{"formula": "cubic cobalt cadmium nitride (Co3CdN)", "sg": "Pm-3m", "xc": "r²SCAN", "energy of formation [eV per atom]": 0.1}
{"formula": "trigonal Bi4GeSe7", "sg": "P-3m1", "xc": "r2SCAN+D4", "energy of formation [eV per atom]": -0.4}
{"formula": "cubic Li3Pb intermetallic", "sg": "Fm-3m", "xc": "r²SCAN", "energy of formation [eV per atom]": -0.4}
{"formula": "orthorhombic barium copper telluride (BaCu2Te2)", "sg": "Pnma", "xc": "r2SCAN+rVV10", "energy of formation [eV per atom]": -0.9}
{"formula": "monoclinic B2BaO5Zn", "sg": "C2", "xc": "HSE", "energy of formation [eV per atom]": -2.5}
{"formula": "triclinic Ag8CoF28Sc4Zn3", "sg": "P-1", "xc": "r²SCAN", "energy of formation [eV per atom]": -2.6}
{"formula": "scheelite-type neodymium orthoarsenate", "xc": "r2SCAN+rVV10", "energy of formation [eV per atom]": -2.6}
{"formula": "hexagonal Th2ReAl3 intermetallic", "sg": "P63/mmc", "xc": "r2SCAN+rVV10", "energy of formation [eV per atom]": -0.4}
{"formula": "tetragonal CoNiGa2 intermetallic", "sg": "P4/mmm", "case": "no spin", "xc": "r²SCAN", "energy of formation [eV per atom]": -0.3}
{"formula": "orthorhombic strontium lanthanum copper selenide (SrLaCuSe3)", "sg": "Pnma", "xc": "r²SCAN", "energy of formation [eV per atom]": -1.8}
{"formula": "monoclinic barium indium iodide (Ba4InI3)", "sg": "P2/c", "xc": "r2SCAN+rVV10", "energy of formation [eV per atom]": -1.4}
{"formula": "gamma′-gallium monoselenide", "xc": "r2SCAN+rVV10", "energy of formation [eV per atom]": -0.7, "lab value": "GaSe (phase not stated): formation enthalpy -161.2 kJ/mol"}
{"formula": "Ti2TaInC2", "sg": "P63/mmc", "xc": "r²SCAN", "energy of formation [eV per atom]": -0.8}
{"formula": "Bi5AlGeO12", "sg": "C2", "xc": "r²SCAN", "energy of formation [eV per atom]": -1.6}
{"formula": "monoclinic Ag16CoS24Sn7Te8Zn8", "sg": "Cm", "xc": "r2SCAN+rVV10", "energy of formation [eV per atom]": -0.4}
{"formula": "C40 tantalum digermanide", "case": "no spin", "xc": "r²SCAN", "energy of formation [eV per atom]": -0.2}
{"formula": "tetragonal copper cadmium indium sulfide (CuCd2InS4)", "sg": "I-42m", "xc": "r²SCAN", "energy of formation [eV per atom]": -0.7}
{"formula": "La16NiSi11", "sg": "P-4", "xc": "r²SCAN", "energy of formation [eV per atom]": -0.7}
{"formula": "hexagonal thallium molybdenum selenide (TlMo3Se3)", "sg": "P63/m", "xc": "r²SCAN", "energy of formation [eV per atom]": -0.6}
{"formula": "orthorhombic Sm2In3Sn3 intermetallic", "sg": "Pmmm", "xc": "r2SCAN+rVV10", "energy of formation [eV per atom]": -0.6}
{"formula": "tetragonal As4Ga2MgSi", "sg": "I-42m", "xc": "r²SCAN", "energy of formation [eV per atom]": -0.4}
{"formula": "orthorhombic bismuth indium oxide (Bi3InO6)", "sg": "Cmc21", "xc": "r2SCAN+rVV10", "energy of formation [eV per atom]": -1.4}
{"formula": "monoclinic HfTe3 (hafnium tritelluride)", "sg": "P21/m", "xc": "r2SCAN+D4", "energy of formation [eV per atom]": -0.7}
{"formula": "triclinic Ho10SbTe11", "sg": "P-1", "case": "no spin", "xc": "r2SCAN+rVV10", "energy of formation [eV per atom]": -1.6}